At the TASK level, La_Si in the vicinity of the Si$_{4}$O$_{5}$N$_{2}$/Si(001) interface (a-Si$_{4}$O$_{5}$N$_{2}$ side, 1.5 Å from interface 2, local coordination 1 N + 3 O) (remark: one site in one model; one charge is only metastable; the same calculation in HSE06 missed its lab check) shows a +1/0 CTL with respect to the VBM of Si of -0.49 eV.
According to HISS, missing O atom near the interface of a SiO$_{2}$ film on Si(001) (in the amorphous SiO$_{2}$, 0.5 Å away from interface 1) (remark: one site in one model; one charge is only metastable; the same calculation in HSE06 missed its lab check) has a +2/0 CTL with respect to the VBM of Si of -0.95 eV and a +1/0 CTL with respect to the VBM of Si of -2.20 eV.
At the HISS level, H interstitial near the Si$_{2}$N$_{2}$O–Si(001) interface (1.0 Å into the Si from interface 1, bonded to 1 Si at charge +1, bonded to 1 Si at charge -1) (remark: one site in one model; a metastable level in HSE06; its depth differs with its charge; the same calculation in HSE06 missed its lab check) shows a 0/-1 CTL with respect to the VBM of Si of 1.21 eV.
At the TASK level, a Si vacancy with added H near the interface of HfO$_{2}$ on Si(001) (depth 3.1 Å in the Si, upper (001) face against HfO$_{2}$, interface 1) (remark: one site in one model; a metastable level in HSE06; the passivant doesn't stay bonded at the defect; includes a wider rearrangement of the stack; the defect moves or rebonds away from this site; its depth differs with its charge; the same calculation in HSE06 missed its lab check) shows a +1/0 CTL with respect to the VBM of Si of 0.16 eV.
At the DFT (r2SCAN) level, missing O atom near the interface of a HfSiO$_{4}$ film on Si(001) (lower Si(001)/HfSiO$_{4}$ interface (no. 2), 7.4 Å into the amorphous HfSiO$_{4}$, site bonded to 1 Hf + 1 Si) (remark: one site in one model; one charge is only metastable; the same calculation in HSE06 missed its lab check) shows a +1/0 CTL with respect to the VBM of Si of -0.09 eV.
According to HISS, Pt_Si in the vicinity of the Si$_{3}$N$_{4}$/Si(001) interface (depth in Si = 3.9 Å, relative to interface 1) (remark: one site in one model; one charge is only metastable) has a +2/+1 CTL with respect to the VBM of Si of -0.04 eV and a -1/-2 CTL with respect to the VBM of Si of 1.65 eV.
At the DFT (r2SCAN) level, an O vacancy near the interface of ZrO2/SiO2 on Si(001) (0.8 Å into the amorphous SiO2 from interface 3, the second interface of SiO2 with ZrO2, at a site bonded to 1 Si + 2 Zr) (remark: one site in one model; one charge is only metastable; a nearby site is lower; a lower state of another sort isn't counted; the same calculation in HSE06 missed its lab check) shows a 0/-1 CTL with respect to the VBM of Si of 1.03 eV.
According to HISS, interstitial H near the interface of Al2O3 on Si(001) (0.2 Å into the amorphous Al2O3 from interface 1, the upper (001) face of Si against Al2O3, bonded to 1 O at charge +1, bonded to 1 Si at charge -1) (remark: one site in one model; a metastable level in HSE06; its rebonding leaves an atom further out short of a bond; the same calculation in HSE06 missed its lab check) has a 0/-1 CTL with respect to the VBM of Si of 0.77 eV.